First-principles data

crystal & space group & system & method & result \\
\hline
In4N3As & Amm2 & -1% biaxial strain in the (010) plane & PBE & longest distance from As to its first shell of neighbours 2.530 Å; strain normal to the (010) plane 0.857 % \\
InGaAsSb & Pmm2 & -1.5% biaxial strain in the (001) plane & PBEsol & longest distance from As to its first shell of neighbours 2.627 Å; strain normal to the (001) plane 1.530 % \\